formula; symmetry; system; theory; remark; result
orthorhombic lanthanum tantalate; Cmc2₁, No. 36; -; MACE-MPA-0 (machine-learned potential); -; ΔHf -3.43 eV atom⁻¹
Ba2Mg2SiGe; Pmc21; -; WC; -; ΔHf -0.54 eV atom⁻¹
tetragonal Ru₃Nb₂Al; P4/mmm, No. 123; -; PET-OMat-S (machine-learned potential); without LO-TO splitting; highest Γ-point phonon frequency 344 cm^-1
AgPbInS3; Cm; -; PET-OMat-S (machine-learned potential); -; incompressibility 38 GPa
cubic K₂CsAs; Fm3̄m, No. 225; -; PET-OMAD-S (machine-learned potential); -; ΔHf -0.31 eV atom⁻¹
RbIO3; R3m; on the lattice of CsIO3; r2SCAN+D4; -; "lowest optical phonon frequency at Γ (imaginary shown as negative) 57.25 cm^-1; ⟨ε∞⟩ 3.024; orientationally averaged refractive index in the long-wavelength limit 1.739; birefringence (ne − no) -0.124"
trigonal V₂TiCN₂; P3m1, No. 156; same cell size and shape as TiW₂CN₂; r2SCAN; -; "avg. NN distance rNN 2.140 Å; average of the 6 shortest interatomic distances from the V site 2.143 Å"
monoclinic BaAs₂Sb; C2/m, No. 12; -; LDA; -; mean atomic volume 28.6 Å³/atom
orthorhombic ordered Sr₀.₅Ca₀.₅N₆; F222, No. 22; -; HSE06; -; mean atomic volume 14.3 Å³/atom
CsKSeS; P3m1; -; MACE-MPA-0 (machine-learned potential); -; incompressibility 14 GPa
monoclinic ZnZrHfN; C2/m, No. 12; -; BEEF-vdW; doubtful: it includes the strain energy of another functional's geometry; ΔHf -0.94 eV atom⁻¹
trigonal CdPt₂; P3̄m1, No. 164; -; r2SCAN+SOC; -; "DOS near EF (about ±0.2 eV) 0.510 states/eV per atom; mean magnitude of the group velocity on the Fermi surface 5.795 10⁵ m/s"